Calculated properties

According to r²SCAN ΔSCF on r²SCAN+rVV10 geometries, a C atom (bonded to 3 H and Al; one of 2 alike) of intact adsorbed AlMe2Cl on pristine surface of amorphous Al2O3 (surface concentration Γ = 0.90 nm⁻²) (remark: not checked against measurements; one small patch, and a learned potential made the glass; at best metastable, as a reacted form is lower) has a C 1s photoelectron binding-energy shift ΔEb, taking C bonded to 3 H and Al in gaseous AlCl(CH3)2 as zero of -1.05 eV, an initial-state part of the C 1s shift (relative to C bonded to 3 H and Al in gaseous AlMe2Cl) of -0.36 eV and a final-state (screening) part of the C 1s shift (relative to C bonded to 3 H and Al in gaseous AlMe2Cl) of -0.69 eV.